Computed values

- beta-Ga2O3 (C2/m), Ag on Ga's site, on the Ga site with 6 O neighbours at a mean 2.00 Å, net spin 1 μB at charge -1 and 0 μB at charge -2: DFT-r2SCAN (remark: such energies were too low in their lab check) vertical photoionisation energy for electron release from charge state -2 1.48 eV
- amorphous In-Zn-O with In:Zn = 1:3, Zn atom (bonded to 4 O; 2.86 Å from the defect) at an O vacancy (charge 0; the missing O was bonded to 3 In and 1 Zn; nearest metals In at 2.0 Å, In at 2.0 Å, In at 2.7 Å, Zn at 2.7 Å and Zn at 2.9 Å): HSE06 on r2SCAN geometries (remark: such values missed their lab check; a learned potential made the glass; it may ionize in a larger cell; the sign means little, as η is near 1) nuclear quadrupole coupling constant C_Q of ⁶⁷Zn -17.8 MHz